DFT results

bare Rh(111) surface, surface Rh atom (bonded to H and 9 Rh; level with the adsorbate-free surface's top heavy atom; one of 6 alike) beside reacted SiH3Cl (split into ClSi (on Rh) and 3 × H (on Rh)), coverage = 1.01/nm2 by r2SCAN on r2SCAN+rVV10 geometries (remark: other products may be lower) => Rh Bader charge (ground state) 0.00 e, q_Bader(Rh) with the core hole (hole charge included) -0.12 e